Calculated properties

Compound & System & Method & Remark & Barrier height referenced to the adsorbed state [eV] & ΔE‡ measured from the infinitely separated reactants [eV] & Activation energy of the reverse reaction starting from the adsorbed products [eV] & Overall activation energy, largest rise from any state to a later one, with desorption included [eV] \\
\hline
SiO2(101) surface (α-cristobalite) bearing 4.9 OH/nm² as single silanols & reaction O-SiMe3* + Ta(NMe2)5 → O-Ta(NMe2)4* + SiMe3(NMe2) (inhibitor's displacement; following O-H* + SiMe3(NMe2) → O-SiMe3* + HNMe2; the grafted Si is bonded to one O of the surface), 1.63 nm² supercell & RPBE//r²SCAN+rVV10 & not checked against measurements; a lower path may exist; the saddle covers only part of the step & 2.66 & 3.28 & 2.24 & 3.28 \\